Computed values

Calculations on a Hf_Zr center (site 3 of 5) in tetragonal ScZr12Zn3 (P4/mmm) (1 of 24 replaced) with MACE-MPA-0 (machine-learned potential) yield a ΔE_sub of 0.11 eV.
Calculations on a Zn_Mn center in cubic V2MoMn (Fm-3m) (1 of 8 replaced) with DFT-r2SCAN yield an electronic density of states near the Fermi level (within about 0.4 eV) of 0.662 states/eV per atom.
With DFT-HSE06, we obtain for a (100)-oriented orthorhombic Ag7Cu surface (Cmmm) (11.7 Å thick film) (remark: doubtful: it includes the strain energy of another functional's geometry) a surface energy per unit area of 0.93 J m⁻².
With MS-B86bl, we obtain for a (110)-oriented tetragonal V3W3N4 surface (P4mm) (8.2 Å thick film) (remark: doubtful: it includes the strain energy of another functional's geometry) a surface energy per unit area of 1.72 J m⁻².
Calculations on a Pd_Pt^{0} center in orthorhombic La4PtPd3 (Pmm2) (32-site supercell) with HSEsol yield an electronic density of states near the Fermi level (within about 0.4 eV) of 0.643 states/eV per atom.
With MACE-MPA-0 (machine-learned potential), we obtain for a Zn_Al center (6-fold site) in orthorhombic C2A (Ca2Al2O5) (Ima2) (1 of 8 replaced) a ΔE_sub of 4.76 eV.
With DFT-HSE06, we obtain for orthorhombic Lu2ZrTiO7 (Imma) a median optical transition energy of 9.607 eV.
Calculations on a Ge_Nb center in scheelite lanthanum orthoniobate (1 of 8 replaced) with DFT-PBEsol yield a net spin magnetization integrated over the cell of 1 μ_B and a largest on-site spin moment of 0.104 μ_B.
With DFT (LDA), we obtain for the (10-11) surface of D019 Ti3Sn (P63/mmc) (3.4 Å film) a WF of 3.41 eV.
Calculations on a Pt_Fe center (next to 4 Al and 4 Fe) in cubic triiron aluminide (Fe3Al) (Fm-3m) (Pt doping level: 4.17%) with DFT-PBEsol yield an electronic density of states near the Fermi level (within about 0.4 eV) of 0.928 states/eV per atom, a degree of spin polarisation around EF of -22.10 %, a net spin magnetization integrated over the cell of 45.14 μ_B and a largest on-site spin moment of 2.387 μ_B.
Calculations on a (110)-oriented monoclinic AgAs2 surface (P2_1/c) (11.9 Å thick film) with DFT-PBEsol yield a surface energy per unit area of 0.64 J m⁻².
With r²SCAN+D3(BJ), we obtain for a Ge_In center in monoclinic Sc2InN3 (P2/m) (1 of 4 replaced) a ΔE_sub of 1.44 eV.